Q: What does HSE give for CdPuF₅ in C2/c?
A: The calculated VBM–CBM gap is 3.1 eV.

Q: What does HSE give for C26H24N6O4 in P-1?
A: The calculated VBM–CBM gap is 3.0 eV.